Computed values

Task: estimate the DD-PBE0 on HSE06 geometries result for interstitial B in monoclinic HfO2 (P21/c) (charge 0, spin 1/2, about C1 symmetry, nucleus: Hf with 7 O at 2.10 to 2.21 Å and 1 B at 2.36 Å, 2.36 Å from the atom with the most spin) (remark: hardly checked against measurements for such a metal; this charge is never the stable one; the orbital term is left out, and may be large; the isotropic part lacks core polarization).
Answer: isotropic ¹⁷⁷Hf hyperfine coupling a -18.9 MHz and axial ¹⁷⁷Hf hyperfine coupling b (A∥ = a + 2b) 9.11 MHz

Q: What does HSE06 give for a defect pair of an O vacancy defect and a C substitutional on O (v_O–C_O) in hafnium zirconium oxide (HfZrO4) (Pc) (polar orthorhombic phase, Hf and Zr in alternate (001) planes, charge +1, spin 1/2, on the O site with 2 Hf and 2 Zr at a mean 2.19 Å and the O site with 2 Hf and 2 Zr at a mean 2.19 Å, about C1 symmetry, nucleus: Hf with 7 O at 2.03 to 2.26 Å, 4.45 Å from the atom with the most spin) (remark: this charge is never the stable one; the isotropic part lacks core polarization)?
A: The isotropic ¹⁷⁷Hf hyperfine coupling a is 16.8 MHz and the axial ¹⁷⁷Hf hyperfine coupling b (A∥ = a + 2b) is 1.38 MHz.